With DFT-r2SCAN, we obtain for orthorhombic IrCu3 (Pmmn, No. 59) a computed band gap of 0.00 eV.
With DFT-r2SCAN, we obtain for rhombohedral Pt5Cd2AlSi7 (R3m, No. 160) a formation energy of -0.52 eV per atom.